Simulation summary

ZnCu₂GeS₂Te₂ (space group C2), (001) in-plane biaxial strain of -1.2% by HLE17 → computed Eg (direct) 0.589 eV
C₆H₁₂Se₂ (space group P-1) by r2SCAN+D3(BJ) → volumetric mass density 1.943 g/cm³, mean nearest-neighbour (NN) spacing 1.186 angstrom, unit-cell parameter a 4.420 angstrom, lattice constant b 9.613 angstrom, unit-cell parameter c 10.87 angstrom, average distance from the Se site to the atoms in its nearest-neighbour shell 1.870 angstrom
ZnAuLaSb₂ (space group P3m1), using the LaAuZnAs₂ cell parameters by DFT (PBEsol) → density of states within about 0.2 eV of the Fermi energy 0.109 states/eV per atom
Pt₃CuRh (space group I4mm) by DFT (PBEsol) → density of states within about 0.2 eV of the Fermi energy 0.720 states/eV per atom
Sn₃Pd₄Hf (space group R-3m) by DFT (PBEsol) (remark: without LO-TO splitting) → highest Γ-point phonon frequency 172 cm^-1
YLaO₃ (space group R-3), R-3 ordered phase, 61% dissimilar pairs by hybrid DFT (HSE06) (remark: doubtful: a label or description may not fit the structure that was computed) → computed bandgap 5.6 eV
SnGa₂GeO₇ (space group Cm), using the In₂SnGeO₇ cell parameters by mBJ (remark: doubtful) → directionally averaged hole effective mass (harmonic mean) 2.683 m_0
Zn₂Pt₂La (space group I4/mmm) by DFT-LDA (remark: doubtful: it includes the strain energy of another functional's geometry) → heat of formation -0.8 eV atom⁻¹
SnSSe (space group Pm) by DFT (r2SCAN) (remark: doubtful: it includes the strain energy of another functional's geometry) → relative energy vs. Pmn21 ordering 4.816 meV per atom
Ta7Li6 (space group R-3m) by PET-OMAD-S (machine-learned potential) (remark: without LO-TO splitting) → highest Γ-point phonon frequency 607 cm^-1
SiSe₂ (space group P2₁/c) by DFT (PBEsol) → directionally averaged hole effective mass (harmonic mean) 1.084 m_0
Au4ZnCdO8 (space group F-43m) by DFT (r2SCAN) → mean atomic volume 14 Å³ per atom